Q: What does HSE06@PBE give for ordered W<sub>0.75</sub>Mo<sub>0.25</sub>SSe (Pmm2) (at 2 GPa)?
A: The calculated minimum direct energy gap is 1.377 eV.

Task: estimate the DFT-PBEsol result for MnSnNSb (P3m1).
Answer: E<sub>form</sub> 0.26 eV per atom

Q: What does DFT-r2SCAN give for ordered InAs<sub>0.5</sub>Sb<sub>0.5</sub> (P3m1) (at 4.5 GPa)?
A: The V/N is 29.5 Å³ per atom.

Q: What does GLLB-SC give for CuI (P3m1) (+2% biaxial strain in the (0001) plane)?
A: The calculated E<sub>gap</sub> is 3.22 eV.
In the lab, unstrained CuI (F-43m) shows a band gap of 3.0 eV (approximate).

Task: estimate the TPSS result for NiAg (P-6m2).
Answer: average Fermi velocity 3.268 10⁵ m/s and maximum spin magnetic moment on a single atom 0.317 μ_B

Q: What does DFT-PBEsol give for YSc2AlN4 (Cm) (+1% biaxial strain in the (001) plane)?
A: The V/N is 11.5 Å³ per atom.

Task: estimate the DFT-PBE result for AgInPCl (P3m1).
Answer: electron band mass 0.11 m_0

Q: What does DFT-PBEsol give for Ba<sub>2</sub>LaNbO<sub>6</sub> (C2/m) (-0.75% biaxial strain in the (010) plane)?
A: The calculated minimum direct energy gap is 3.241 eV.

Task: estimate the DFT-r2SCAN result for ordered Hf<sub>0.5</sub>Zr<sub>0.5</sub>GeO<sub>4</sub> (P2) (-0.5% biaxial strain in the (100) plane).
Answer: V/N 12.1 Å³ per atom

Task: estimate the DFT-PBE result for WC3O8 (C2).
Answer: V/N 9.7 Å³ per atom

Q: What does GLLB-SC give for glaserite K<sub>1.5</sub>Na<sub>0.5</sub>SO<sub>4</sub> (remark: doubtful)?
A: The directionally averaged hole effective mass (harmonic mean) is 6.860 m_0.

Task: estimate the DFT (LDA) result for ZnSn<sub>3</sub>O<sub>4</sub> (P4mm) (on the lattice of CdSn3O4).
Answer: electron band mass 0.52 m_0

Task: estimate the DFT-PBE result for CuGaO<sub>2</sub> (P3m1) (at 2 GPa).
Answer: total magnetic moment per atom 0.04 μ_B/atom

Q: What does PET-OMat-S (machine-learned potential) give for SnPbGe<sub>2</sub> (Pmm2) (remark: without LO-TO splitting)?
A: The top zone-centre optical mode is 128 cm⁻¹.

Task: estimate the PBE+U result for MgPbTi<sub>2</sub>O<sub>6</sub> (I4mm).
Answer: directionally averaged hole effective mass (harmonic mean) 0.854 m_0

Q: What does PET-OMat-S (machine-learned potential) give for zinc-blende ZnSe (F-43m) (+1% biaxial strain in the (001) plane, other dimensions held)?
A: The strain energy is 1.795 meV atom⁻¹ and the average in-plane stress (tensile positive) is 1.186 GPa.